DFT results

CCSD(T)//ωB97X-D3(BJ) gives the gas-phase dissociative ionization e⁻ + InMeCl → InMe⁺ + Cl + 2 e⁻ (remark: not checked against measurements) a thermodynamic threshold energy at 0 K of 10.10 eV. B2GP-PLYP-D3(BJ)//ωB97X-D3(BJ) gives the gas-phase dissociative electron attachment e⁻ + Sn(OH)(OiPr) → Sn(OiPr) + OH⁻ (remark: not checked against measurements) a thermodynamic threshold energy at 0 K of 2.34 eV. r²SCAN-D4//ωB97X-D3(BJ) gives the gas-phase ion-pair formation e⁻ + AsFBr → AsBr⁺ + F⁻ + e⁻ (remark: not checked against measurements) a thermodynamic threshold energy at 0 K of 9.89 eV. ωB97M-V//ωB97X-D3(BJ) predicts that the gas-phase dissociative ionization e⁻ + CoCl2(OMe2) → CoCl(OMe2)⁺ + Cl + 2 e⁻ (remark: not checked against measurements) has a thermodynamic threshold energy at 0 K of 10.99 eV. ωB97M-V//ωB97X-D3(BJ) gives the gas-phase electron-impact dissociative ionization RuH2F + e⁻ → H⁺ + RuHF + 2e⁻ (remark: not checked against measurements; a species has a lower, rearranged form; a ground state's spin is unsure) a thermodynamic threshold energy at 0 K of 15.90 eV. CCSD(T)//ωB97X-D3(BJ) predicts that the gas-phase dissociative ionization e⁻ + AlCpCl2 → AlCl2⁺ + Cp + 2 e⁻ (remark: not checked against measurements) has a thermodynamic threshold energy at 0 K of 11.25 eV. CCSD(T)//ωB97X-D3(BJ) gives the gas-phase dissociative ionization e⁻ + CF3OCF=CF2 → CF3OCCF2 + F⁺ + 2 e⁻ (parent molecule: perfluoro(methyl vinyl ether)) a thermodynamic threshold energy at 0 K of 22.56 eV. r²SCAN-D4//ωB97X-D3(BJ) gives the gas-phase dissociative electron attachment e⁻ + NMe3 → NMe2⁻ + CH3 (parent molecule: trimethylamine) (remark: not checked against measurements) a thermodynamic threshold energy at 0 K of 2.49 eV. B2GP-PLYP-D3(BJ)//ωB97X-D3(BJ) predicts that the AsH + H⁻ channel of DEA to gaseous AsH2 (remark: not checked against measurements) has a thermodynamic threshold energy at 0 K of 2.34 eV. ωB97M-V//ωB97X-D3(BJ) gives the gas-phase dissociative ionization e⁻ + SiI(NMe2)2 → Si(NMe2)2⁺ + I + 2 e⁻ (remark: not checked against measurements) a thermodynamic threshold energy at 0 K of 8.88 eV. B2GP-PLYP-D3(BJ)//ωB97X-D3(BJ) gives dissociative ionization of gas-phase CoCl2 by electron impact to give CoCl⁺ + Cl + 2e⁻ (remark: not checked against measurements) a thermodynamic threshold energy at 0 K of 12.85 eV. CCSD(T)//ωB97X-D3(BJ) gives the gas-phase dissociative ionization e⁻ + HfBr(NMe2) → HfBr⁺ + NMe2 + 2 e⁻ (remark: not checked against measurements; the spin-orbit correction may lower a closed shell slightly too much) a thermodynamic threshold energy at 0 K of 11.22 eV. r²SCAN-D4//ωB97X-D3(BJ) predicts that the gas-phase ion-pair dissociation e⁻ + CF3CHFCHF2 → CHF2CHCF3⁺ (rearranged) + F⁻ + e⁻ (parent molecule: 1,1,1,2,3,3-hexafluoropropane) (remark: not checked against measurements) has a thermodynamic threshold energy at 0 K of 10.35 eV. B2GP-PLYP-D3(BJ)//ωB97X-D3(BJ) gives the gas-phase dissociative ionization e⁻ + Hf(NMe2)(OEt) → Hf(NMe2)⁺ + OEt + 2 e⁻ (remark: not checked against measurements; a structure keeps a stray imaginary mode) a thermodynamic threshold energy at 0 K of 11.07 eV. r²SCAN-D4//ωB97X-D3(BJ) gives the gas-phase ion-pair formation e⁻ + Ni(CO)2(CNMe) → Ni(CO)(CNMe)⁻ + CO⁺ + e⁻ (CNMe: methyl isocyanide) (remark: not checked against measurements; the double hybrid and the other functionals disagree) a thermodynamic threshold energy at 0 K of 14.95 eV. CCSD(T)//ωB97X-D3(BJ) predicts that the gas-phase ion-pair formation e⁻ + TaO2F → TaO2⁺ + F⁻ + e⁻ (remark: not checked against measurements) has a thermodynamic threshold energy at 0 K of 11.16 eV.